Simulation summary

According to r²SCAN+rVV10, the reaction Si-Si + NH3 → Si-NH2 + H-Si of one molecule with one Si-Si bond in x = 1.75 composition of a-SiOₓ modeled by Si40O70 (attack at Si bearing 2 O and 2 Si, leaving Si bearing 3 O and 1 Si at 103°, 112° and 117° to the reacting bond, one 2.37 Å bond chosen for low transition-state energy) (remark: not checked against measurements; the glass is a bond-switching model) has an energy of the molecule beside the bond before it reacts (relative to the free gas and the empty glass) of -0.46 eV.